Simulation summary

Formula; Space group; System; Functional; Result
Co2Pd; Immm, orthorhombic; (100) surface plane, 5.2 Å thin film; GGA-PBEsol; "average DOS within approximately ±0.2 eV of the Fermi level 1.113 states/eV per atom; spin polarization near the Fermi level -65.72 %; highest spin moment of any atom 1.984 Bohr magnetons"
Ti2GaAl; Pmmm; (110) surface, 4.6 Å film; RPBE; average DOS within approximately ±0.2 eV of the Fermi level 1.618 states/eV per atom
MnP-type nickel germanide; -; (010) surface plane, 5.2 Å thin film; r2SCAN meta-GGA; average DOS within approximately ±0.2 eV of the Fermi level 0.482 states/eV per atom
LaPd2Ge2; I4/mmm, tetragonal; (100) surface plane, 8.7 Å thin film; r2SCAN meta-GGA; average DOS within approximately ±0.2 eV of the Fermi level 0.577 states/eV per atom